{"formula": "4H-SiC", "case": "W_Si, 4H polytype, charge -1, spin 3/2, on the hexagonal site of Si, about C3v symmetry, nucleus: W with 4 C at 2.03 to 2.09 Å, part of the defect and with the most spin", "xc": "PBEsol on HSE06 geometries", "remark": "transition-metal guests' couplings missed their lab check; a mean over unlike nuclei or directions; the orbital term is left out, and may be large; the isotropic part lacks core polarization", "anisotropic ¹⁸³W hyperfine coupling constant b (A∥ = a + 2b) [MHz]": 9.50}
{"formula": "monoclinic InGaZnO4", "sg": "P2/m", "case": "W_In-V_Ga pair, Ga and Zn ordered in rows, charge +1, spin 1/2, on the In site with 6 O at a mean 2.19 Å, about C1 symmetry, nucleus: W with 7 O at 1.79 to 2.41 Å, part of the defect, 4.52 Å from the atom with the most spin", "xc": "PBEsol on HSE06 geometries", "remark": "transition-metal guests' couplings missed their lab check; not fully relaxed; the isotropic part lacks core polarization", "anisotropic ¹⁸³W hyperfine coupling constant b (A∥ = a + 2b) [MHz]": -0.03}
{"formula": "β-Ga2O3", "sg": "C2/m", "case": "W_Ga, charge +2, spin 1/2, on the Ga site with 6 O at a mean 2.00 Å, about Cs symmetry, nucleus: W with 6 O at 1.91 to 2.07 Å, part of the defect and with the most spin", "xc": "DD-PBE0 on HSE06 geometries", "remark": "transition-metal guests' couplings missed their lab check; the orbital term is left out, and may be large; the isotropic part lacks core polarization", "anisotropic ¹⁸³W hyperfine coupling constant b (A∥ = a + 2b) [MHz]": -35.4}
{"formula": "monoclinic HfO2", "sg": "P21/c", "case": "W on Hf's site, charge +1, spin 1/2, about C1 symmetry, nucleus: W with 7 O at 1.91 to 2.21 Å, part of the defect and with the most spin", "xc": "PBEsol on HSE06 geometries", "remark": "transition-metal guests' couplings missed their lab check; the orbital term is left out, and may be large; the isotropic part lacks core polarization", "anisotropic ¹⁸³W hyperfine coupling constant b (A∥ = a + 2b) [MHz]": 35.5}